Within DFT (r2SCAN), Li<sub>3</sub>Rh<sub>2</sub>Ga<sub>3</sub> in R3m, no. 160 is found to have a formation energy from the elements of -0.57 eV per atom.
Within DFT (r2SCAN), rubidium scandium double tungstate in P-3m1, no. 164 is found to have a formation energy from the elements of -2.70 eV per atom.